Computed values

When NbRh3 in P63/mmc is calculated with DFT-r2SCAN, the elastic constant (C11) is 468 GPa, the elastic constant (C12) is 175 GPa, the elastic constant (C13) is 165 GPa, the elastic constant (C33) is 520 GPa and the elastic constant (C44) is 119 GPa.

We ran DFT-r2SCAN on CuFeLaNi3 in No. 187 and found that its elastic constant (C11) is 193 GPa, its elastic constant (C12) is 82.4 GPa, its elastic constant (C13) is 93.9 GPa, its elastic constant (C33) is 262 GPa and its elastic constant (C44) is 55.4 GPa.